{"formula": "Co3Au", "sg": "Pm-3m", "case": "+3% uniaxial strain along [111]", "xc": "GGA-PBE", "DOS within ~0.2 eV of EF [states/eV per atom]": 1.019, "average vF [10⁵ m/s]": 3.377, "spin polarization near the Fermi level [%]": -73.30, "largest local spin magnetic moment μ_spin [μB]": 1.767}